Simulation summary

According to r2SCAN meta-GGA, Tl₂Te₃O₇ in P1̄ (temperature: 300 K) has a lattice thermal conductivity of 0.61 W/(m K), an isotopically pure lattice thermal conductivity of 0.61 W/(m K), a lattice thermal conductivity in 100 nm grains of 0.58 W/(m K), a lattice thermal diffusivity of 0.33 mm²/s, an isochoric heat capacity of 1.85 MJ/(m³ K) and a heat capacity weighted anharmonic linewidth percent of frequency of 6.3.
At the r2SCAN+rVV10 level, ordered SrSe₀.₅S₀.₅ in R3̄m (temperature: 600 K) shows a lattice thermal conductivity (a) of 3.8 W/(m K), a lattice thermal conductivity (b) of 3.8 W/(m K) and a lattice thermal conductivity (c) of 3.9 W/(m K).
According to r2SCAN+rVV10, WMgO₄ in C2/c (temperature: 300 K) has a lattice thermal conductivity (a) of 6.8 W/(m K), a lattice thermal conductivity (b) of 1.7 W/(m K) and a lattice thermal conductivity (c) of 7.7 W/(m K).
According to r2SCAN meta-GGA, BaCaSc2F10 in I4/mmm (at 300 K) has a lattice thermal conductivity of 2.1 W/(m K), an isotopically pure lattice thermal conductivity of 2.1 W/(m K), a lattice thermal conductivity in 100 nm grains of 1.8 W/(m K), a lattice thermal diffusivity of 0.74 mm²/s, an isochoric heat capacity of 2.85 MJ/(m³ K) and a heat capacity weighted anharmonic linewidth percent of frequency of 3.5.